Task: estimate the r2SCAN meta-GGA result for Al₄Mo₂Y [I4/mmm, #139].
Answer: resistivity–mean free path product along the worst axis 23.8 ×10⁻¹⁶ Ω m²

Task: estimate the r2SCAN meta-GGA result for Al₄NiLa [Cmcm, #63].
Answer: resistivity–mean free path product along the worst axis 30.9 ×10⁻¹⁶ Ω m²

Task: estimate the r2SCAN meta-GGA result for AlNi₂Si [P4/mmm, #123].
Answer: resistivity–mean free path product along the worst axis 15.5 ×10⁻¹⁶ Ω m²

Q: What does r2SCAN meta-GGA give for ordered Hf₀.₅Ti₀.₅Cu₂ [Cmmm, #65]?
A: The resistivity–mean free path product along the worst axis is 62.0 ×10⁻¹⁶ Ω m².